Calculated properties

compound	space group	case	method	remark	result
CrVO4-type gallium orthophosphate	-	-	r2SCAN	-	elastic Debye temperature 658.8 K
ZrTi2Se6	P-3m1	-	HSE06+D3(BJ)	-	lowest optical phonon at the zone centre (negative if imaginary) 32.38 cm⁻¹
CsBa2F5	I4/mmm	-	PBEsol	-	volume 21.9 Å³ per atom
Cu7Si	Fm-3m	under uniaxial strain of +0.5% in the [110] direction	r2SCAN	-	lowest optical phonon at the zone centre (negative if imaginary) 85.74 cm⁻¹
ordered Ga0.5Al0.5N	R-3m	under +1.5% shear between [0001] and [1-100]	DD-r²SCANH	-	computed band gap 4.11 eV
3R-WS2	R3m	-2.4% uniaxial strain along [1-100]	rVV10	-	lowest optical phonon at the zone centre (negative if imaginary) 280.5 cm⁻¹
Li2Sc2Se3Te	C2	-	DD-PBE0	-	computed smallest direct gap 3.563 eV
CaMgIn	P4/nmm	pressure: 4 GPa	HSE06	without LO-TO splitting	highest zone-center phonon 263 cm⁻¹